DFT results

DFT-r2SCAN predicts that amorphous Sc0.8Ta0.2O1.7 on Ge (remark: a learned potential made the glass; this method failed its lab check) has a gate dielectric density of 4.777 g/cm³ and a relative permittivity of the insulating film at optical frequencies of 4.193. DFT-r2SCAN predicts that the 193Ir Mössbauer resonance in Na4CrIr3S8 (space group R-3m) has a quadrupole splitting ΔEQ of Ir of 1.49 mm/s, a Vzz(Ir) of 8.48 ×10²¹ V/m² and an EFG asymmetry parameter η at the Ir site of 0.95.